Calculated properties

CuInSn₂ (space group No. 123) / r2SCAN / DOS near EF (about ±0.2 eV): 0.415 states/eV per atom
Ir₃Cu₂ (space group No. 166), (101̄1) surface, 4.6 Å thick / HSE06 (remark: doubtful: the cells may differ in a second way, such as a distortion that only some of them made, so their differences needn't come from the stated change) / DOS near EF (about ±0.2 eV): 0.878 states/eV per atom
Sc4PdZnGa2, (11-20) film, about 9 Å thick ({110} on the underlying cubic axes) / vdW-DF3-opt1 / DOS near EF (about ±0.2 eV): 0.878 states/eV per atom
ScAgAs₂, film, in (101) orientation,, around 11 Å in thickness, indices relative to the ordered structure's axes / LDA / DOS near EF (about ±0.2 eV): 0.429 states/eV per atom
MgLaPt4Al2 (space group R-3m), (11-20) surface, 8.6 Å film / HSE06 / DOS near EF (about ±0.2 eV): 0.345 states/eV per atom
BaMn₂PAs (space group No. 107) / optB88-vdW / DOS near EF (about ±0.2 eV): 0.638 states/eV per atom / near-EF spin polarization: -29.34 % / highest spin moment of any atom: 1.561 μ_B
Hf₂Ta₃, film, in (001) orientation,, roughly 9 Å in thickness, a {433} face of the cubic parent, outermost hafnium substituted with titanium / HSE06 / DOS near EF (about ±0.2 eV): 0.814 states/eV per atom
Mg₆Ir₂Ag (space group No. 164) / LDA / DOS near EF (about ±0.2 eV): 0.428 states/eV per atom
AuGa (space group No. 62), (110) surface, 9.3 Å thick / LDA (remark: doubtful) / DOS near EF (about ±0.2 eV): 0.284 states/eV per atom
PdNi₂Zn₃ (space group No. 123), (110) surface, 3.9 Å thick / HSE06 (remark: doubtful) / DOS near EF (about ±0.2 eV): 0.263 states/eV per atom
LaZnNiGe₂ (space group No. 119) / r2SCAN / DOS near EF (about ±0.2 eV): 0.285 states/eV per atom
Sc3Pd2Al3Si (space group P-62m), (10-10) surface, 6.1 Å film / HSE06 (remark: doubtful) / DOS near EF (about ±0.2 eV): 0.621 states/eV per atom